Calculated properties

Q: What does HSE give for K2PdS2 (Immm)?
A: The calculated energy band gap is 2.2 eV.